{"compound": "Pt2NiCu3", "system": "(001) film, about 11 Å thick (on the ordered crystal's own axes), with Ru for the outermost Cu", "method": "HSE06", "remark": "doubtful", "vacuum work function [eV]": 5.17}
{"compound": "Fe₃Ni₂ intermetallic", "space_group": "Pmna", "system": "(001)-oriented surface, t_film = 11.3 Å", "method": "r2SCAN+rVV10", "vacuum work function [eV]": 4.64}
{"compound": "WRu3Al2", "space_group": "P4/mmm", "system": "(110) surface, 8.5 Å film", "method": "HSE06", "vacuum work function [eV]": 4.93}
{"compound": "Cu₂MnSiS₄(100) slab", "space_group": "I4̄2m", "system": "t_film = 13.2 Å", "method": "PBEsol", "vacuum work function [eV]": 6.08}
{"compound": "NbW₄Mo intermetallic", "space_group": "Amm2", "system": "(010)-oriented surface, t_film = 9.5 Å", "method": "HSE06", "vacuum work function [eV]": 4.26}
{"compound": "vanadium boride VB", "space_group": "Pnma", "system": "(001)-oriented surface, t_film = 6.4 Å", "method": "r2SCAN", "vacuum work function [eV]": 4.43}
{"compound": "Rh₂In₃ intermetallic", "space_group": "P3̄m1", "system": "(0001)-oriented surface, t_film = 16.4 Å", "method": "HSE06", "vacuum work function [eV]": 4.24}
{"compound": "VPd3", "system": "(111) film, about 11 Å thick, with Zn for the outermost Pd", "method": "optB88-vdW", "vacuum work function [eV]": 4.01}
{"compound": "RuCu₂Al₆ intermetallic", "space_group": "P3̄m1", "system": "(112̄0)-oriented surface, t_film = 8.1 Å", "method": "r2SCAN+SOC", "vacuum work function [eV]": 4.53}
{"compound": "HfZrCS(112̄0) slab", "space_group": "R3m", "system": "t_film = 6.7 Å", "method": "PBEsol", "vacuum work function [eV]": 3.56}
{"compound": "Ti2CoIn", "space_group": "C2/m", "system": "(100) surface, 18.5 Å film", "method": "LDA", "vacuum work function [eV]": 3.03}
{"compound": "nickel bismuth selenide NiBiSe", "system": "slab cut parallel to the (001) plane, with a thickness of about 9 Å", "method": "r2SCAN", "vacuum work function [eV]": 4.29}